Calculated properties

Compound, Space group, Case, Functional, Remark, Result, experimental value
tetragonal InAlPAs, "P-4m2, no. 115", -, PET-MAD-S 1.6 (machine-learned potential), -, V/N 24.3 Å³/atom, -
trigonal intermetallic PtCoPd, "P3m1, no. 156", -, LDA, -, D(E) averaged from about 0.2 eV below to about 0.2 eV above EF 1.133 states/eV per atom; avg. Fermi velocity vF 3.625 10⁵ m/s; spin polarization near EF -64.77 %; highest spin magnetic moment among all atomic sites 2.040 Bohr magnetons, -
hexagonal tin germanide SnGe, "P63mc, no. 186", "(11-20) in-plane biaxial strain of +2.4%, no out-of-plane cell relaxation", B3PW91, -, calculated bandgap 0.34 eV, -
ThCr2Si2-type BaPd2As2, -, -, revPBE, -, formation energy per atom -0.78 eV per atom, -
monoclinic Cd4S2SeTe, "Pm, no. 6", under an applied pressure of 1.5 GPa, PBEsol, -, longest Te–X distance (X = first-shell neighbor) 2.776 angstrom; volume change -2.652 %, -
β-tin Si, "I41/amd, no. 141", "uniaxial [110] strain of +2.4%, laterally clamped", PET-OMAD-S (machine-learned potential), -, strain energy 5.170 meV/atom; longitudinal stress in uniaxial tension (+) or compression (−) 4.487 GPa, -
AgAu2, Cmcm, -0.5% biaxial strain in the (001) plane, EAM (force field), -, V/N 16.8 Å³/atom, -
tetragonal intermetallic NiMo, "P4/mmm, no. 123", lattice fixed to that of NiFe, PBE, -, net magnetization 0.00 Bohr magnetons per atom, -
orthorhombic intermetallic PtAu, "Imma, no. 74", -, PBEsol, -, formation energy per atom 0.05 eV per atom, -
monoclinic zirconium molybdenum oxide ZrMoO5, "Pm, no. 6", -, PBEsol, -, formation energy per atom -2.56 eV per atom, -
cubic barium tin titanium oxide Ba2SnTiO6, "Fm-3m, no. 225", -, rigid-ion Morse (force field), -, V/N 13.4 Å³/atom, -
double perovskite Ba2CoReO6, -, -, PBE+U, -, net magnetization 0.20 Bohr magnetons per atom, -
CuAu-I ordered InGaAs2, "P-4m2, no. 115", -, HSE06, -, calculated bandgap 0.41 eV, "Ga0.5In0.5As (alloy, F-43m): band gap = 0.72 eV (polycrystal, 300 K, direct, n = 5e16 to 2.5e18 cm-3, photoconductivity)"
Cu2ClBr, P3m1, +1.6% biaxial strain in the (0001) plane, PBE, -, cell length a 4.006 angstrom; c lattice constant 19.24 angstrom; theoretical density 4.516 g/cm3; average nearest-neighbor distance ⟨dNN⟩ 2.407 angstrom; d_min(Cu–first shell) 2.350 angstrom; longest Cu–X distance (X = first-shell neighbor) 2.507 angstrom, -
trigonal hafnium vanadium telluride Hf3V2Te10, "P-3m1, no. 164", -, LDA, "doubtful: the average over energy may be far from the value at the Fermi level itself, and can even change the other way", D(E) averaged from about 0.4 eV below to about 0.4 eV above EF 0.576 states/eV per atom, -
trigonal Hf5NbCN5, "P3m1, no. 156", under an applied pressure of 4 GPa, PBE, -, calculated bandgap 0.00 eV, -
InGa2AlSb4, Cm, at 1.5 GPa, PBEsol, doubtful: the gap is so narrow that the bands may be crossed or inverted, calculated Eg^dir 0.055 eV, -
monoclinic gold indium antimonide AuIn2Sb2, "C2/c, no. 15", -, PBEsol, -, average nearest-neighbor distance at the 4-coordinate In site 2.915 angstrom, -
SnGeO2, P4/nmm, -0.75% biaxial strain in the (001) plane, LDA, -, V/N 14.8 Å³/atom, -
rhombohedral Zn2SnSiO6, "R3, no. 146", -, PBE0@PBE, -, calculated bandgap 4.93 eV, -
cubic chromium selenide CrSe2, "Fd-3m, no. 227", -, LDA, -, D(E) averaged from about 0.4 eV below to about 0.4 eV above EF 0.677 states/eV per atom; spin polarization near EF 68.21 %; highest spin magnetic moment among all atomic sites 2.278 Bohr magnetons, -
CdI2-type FeBr2, -, -, LDA, -, D(E) averaged from about 0.2 eV below to about 0.2 eV above EF 1.033 states/eV per atom; avg. Fermi velocity vF 1.074 10⁵ m/s; spin polarization near EF -100 %; highest spin magnetic moment among all atomic sites 3.439 Bohr magnetons, "ordered moment = 4.4 μB (hexagonal, for Fe, neutron diffraction)"
TaNbP2, Imm2, -2.4% biaxial strain in the (010) plane, r2SCAN, -, V/N 15.4 Å³/atom, -
tetragonal intermetallic NiAg3, "P4/mmm, no. 123", "uniaxial [110] strain of -1.5%, laterally clamped", WC, -, avg. Fermi velocity vF 5.511 10⁵ m/s, -